When a neutral Sc-on-Ba antisite (Sc_Ba) in ScBaB2O6 in R-3, rhombohedral (cell size N_atoms = 40) is calculated with SCAN+rVV10, the density of states N(E) averaged over approximately E_F ± 0.4 eV is 0.504 states/eV per atom.
We ran PET-OMat-S (machine-learned potential) on perovskite RuYO3(100) (film thickness 11.6 Å) and found that its surface energy is 1.40 J/m2.